First-principles data

monoclinic Pb₃ZrTi₂O₉ in Cm, Pb(Zr) center by r2SCAN with HSE06 band edges => charge-state transition level (0/2−) referenced to the VBM 1.77 eV, charge-state transition level (0/2−) under the CBM 1.61 eV